First-principles data

[transition-state theory on rev-vdW-DF2//r2SCAN+rVV10] bare W(110) surface, reaction Hf(MeCp)2Me(OMe) → C14H19HfO* + H* (by C-H scission; Hf(MeCp)2Me(OMe) = methoxo(methyl)bis(methylcyclopentadienyl)hafnium) at a full inhibitor layer of aniline (bound by aniline → C6H6N* + ½ H2; 2.7 per nm²), 1.48 nm² surface unit cell, gas-phase pressure of 10 Pa (remark: not checked against measurements; assumes that the H is carried off; with estimated vibrations): log10(r_net / s⁻¹) per site at 150 °C, competing reactions neglected = -3.9, log10(r_net / s⁻¹) per site at 250 °C, competing reactions neglected = -4.0, log10(r_net / s⁻¹) per site at 350 °C, competing reactions neglected = -4.0
[HSE06-D3(BJ)//r2SCAN+rVV10] methylated amorphous SiO2 (a model of SiOCH), with 2.8 Si-CH3 and 1.4 OH per nm², carrying the product of O-H* + Mo(C6H6)2 → O-Mo(C6H6)(C6H6·H)*, reaction Mo(C6H6)(C6H6·H)* + H2 → MoH(C6H6)* + C6H6·H2, 1.45 nm² cell (remark: not checked against measurements; a lower path may exist; one patch of a glass that a learned potential made; the slab may have a lower form): energy barrier with respect to the adsorbed state = 0.89 eV, ETS − E(separated reactants) = 0.81 eV
[transition-state theory on optB88-vdW//r2SCAN+rVV10] amorphous HfO2 with 6.7 OH per nm², reaction O-H* + Hf(OtBu)4 → O-Hf(OtBu)3* + tBuOH (Hf(OtBu)4 = tetrakis(tert-butoxo)hafnium) at a full inhibitor layer of (dimethylamino)trimethylsilane (bound by SiMe3(NMe2) + H* → SiC3H9* + C2H7N; 2.5 per nm²), 1.19 nm² cell, gas at 10 Pa (remark: not checked against measurements; a surface atom is drawn up, over an unknown barrier; an unconfirmed saddle; crowded by its periodic images; one patch of a glass that a learned potential made; the top may be a constrained point on the way into the layer; with estimated vibrations): log10(r_net / s⁻¹) per site at 150 °C, competing reactions neglected = -6.7, log10(r_net / s⁻¹) per site at 250 °C, competing reactions neglected = -6.7, log10(r_net / s⁻¹) per site at 350 °C, competing reactions neglected = -6.6
[transition-state theory on r2SCAN+rVV10] bare Ru(0001) surface, reaction Ta(NtBu)(NMe2)3 → C10H26N4Ta* + H* (by C-H scission; Ta(NtBu)(NMe2)3 = (tert-butylimido)tris(dimethylamido)tantalum) at a full inhibitor layer of (dimethylamino)trimethylsilane (bound by SiMe3(NMe2) → SiC5H14N* + ½ H2; 1.9 per nm²), 1.57 nm² surface unit cell, gas-phase pressure of 10 Pa (remark: not checked against measurements; an unconfirmed saddle; the inhibitors move aside, over an unknown barrier; with estimated vibrations): Arrhenius Ea of the reaction from the adsorbed state at 250 °C = 1.17 eV, log10 of the forward rate constant from the adsorbed state (s⁻¹) at 250 °C = -2.4
[transition-state theory on optB88-vdW//r2SCAN+rVV10] bare Cu(111) surface, HfCl4 adsorbed on a full inhibitor layer of diethyl disulfide (bound by Et2S2 → 2 C2H5S*; 2.7 per nm²), 1.48 nm² of surface per supercell (remark: not checked against measurements; with estimated vibrations): molecular desorption activation energy from the local Arrhenius slope at 250 °C = 0.53 eV, log10 k_des (k_des in s⁻¹) for desorption of the intact molecule at 150 °C = 10.5, log10 k_des (k_des in s⁻¹) for desorption of the intact molecule at 250 °C = 11.7, log10 k_des (k_des in s⁻¹) for desorption of the intact molecule at 350 °C = 12.5
[transition-state theory on optB88-vdW//r2SCAN+rVV10] hydroxylated hexagonal La2O3(0001), with 10.0 OH per nm², reaction HfCl4 → HfCl3* + Cl* at a full inhibitor layer of butanethiol (bound by BuSH + OH* → C4H9S* + H2O; 5.8 per nm²), 1.20 nm² cell, gas at 10 Pa (remark: not checked against measurements; an unconfirmed saddle; includes a rearrangement of the surface; other bonds change too; the inhibitors move aside, over an unknown barrier; the product can fall back, so it assumes a further step that takes 1 s; the slab has a lower form; the surface has many forms, and lower ones may exist; with estimated vibrations): log10(r_net / s⁻¹) per site at 150 °C, competing reactions neglected = -28.7, log10(r_net / s⁻¹) per site at 250 °C, competing reactions neglected = -25.9, log10(r_net / s⁻¹) per site at 350 °C, competing reactions neglected = -24.0
[r2SCAN+rVV10] amorphous MoO3 with 4.1 OH per nm² (a model of molybdenum's native oxide), carrying the product of Mo(cht)(CO)3 → Mo(cht)(CO)2* + CO, reaction Mo(cht)(CO)2* + H2 → Mo(cht)(CO)(H2)* + CO, 1.46 nm² of surface per supercell (remark: not checked against measurements; one patch of a glass that a learned potential made; the precursor's own reaction is doubtful): reaction energy to the fully separated products, referenced to the separated reactants = 0.98 eV
[r2SCAN+rVV10] amorphous Si3N4 with 4.3 F and 4.3 NH per nm², reaction N-H* + Hf(NEtMe)4 → N-Hf(NEtMe)3* + HNEtMe (Hf(NEtMe)4 = tetrakis(ethylmethylamido)hafnium), 1.16 nm² cell (remark: not checked against measurements; its edge-sharing tetrahedra may be unusually reactive; one patch of a glass that a learned potential made; the slab has a lower form): final-state energy with products adsorbed, relative to reactants at infinite separation = -1.59 eV, reaction energy to the fully separated products, referenced to the separated reactants = -1.00 eV, energy required to desorb the gaseous product = 0.59 eV
[r2SCAN+rVV10] wurtzite CoO(0001) with 5.7 bridging OH per nm² (a model of cobalt's native oxide), reaction [C4H9O3P]H* + Ru(EtCp)2 → [C4H9O3P]Ru(EtCp)* + EtCpH (Ru(EtCp)2 = bis(ethylcyclopentadienyl)ruthenium) at a full inhibitor layer of butylphosphonic acid (bound by BuPO3H2 → PC4H10O3* + H*; 2.8 per nm²), 1.40 nm² cell (remark: not checked against measurements): final-state energy with products adsorbed, relative to reactants at infinite separation = 0.30 eV
[r2SCAN+rVV10] clean TiN(100) surface, reaction Mo(CO)6 → Mo(CO)5* + CO* at a full inhibitor layer of 3-hexyne (bound by hexyne → C6H9* + ½ H2; 2.8 per nm²), 1.78 nm² of surface per supercell (remark: not checked against measurements; from a constrained structure, not a true saddle; its electronic state is in doubt): energy barrier with respect to the adsorbed state = 1.18 eV
[rev-vdW-DF2//r2SCAN+rVV10] bare Mo(110) surface, triisobutylaluminium adsorbed on a full inhibitor layer of aniline (bound by aniline → C6H6N* + ½ H2; 2.6 per nm²), 1.54 nm² of surface per supercell (remark: not checked against measurements): energy change on adsorption of the intact molecule (negative if bound) = -1.00 eV
[optB88-vdW//r2SCAN+rVV10] amorphous Al2O3 with 7.2 OH per 100 Å² of surface, reaction O-H* + MoO2Cl2 → O-MoO2Cl* + HCl at a full inhibitor layer of (dimethylamino)dimethyl(3,3,3-trifluoropropyl)silane (bound by SiMe2(C2H4CF3)(NMe2) + H* → SiC5H10F3* + C2H7N; 1.8 per nm²), 1.11 nm² of surface per supercell (remark: not checked against measurements; from a constrained structure, not a true saddle; one patch of a glass that a learned potential made; the slab has a lower form): ETS − E(separated reactants) = 0.40 eV, energy barrier with respect to the adsorbed state = 0.96 eV
[transition-state theory on ωB97M-V//r2SCAN+rVV10] Si(100)-(2×1), with one NH2 and one H on each dimer, and every NH2 on the same side of the row, reaction N-H* + HfCp(NMe2)3 → N-Hf(C5H5)(NMe2)2* + HNMe2 (HfCp(NMe2)3 = (cyclopentadienyl)tris(dimethylamido)hafnium), 1.18 nm² cell, gas at 10 Pa (remark: r2SCAN+rVV10 missed its lab check on sticking probabilities): Arrhenius Ea of the reaction from the adsorbed state at 250 °C = 0.51 eV, log10 of the forward rate constant from the adsorbed state (s⁻¹) at 250 °C = 5.5, log10(k_−1/s⁻¹) for the reverse step at 250 °C = 6.9, log10 of the reactive sticking coefficient at 250 °C = -6.5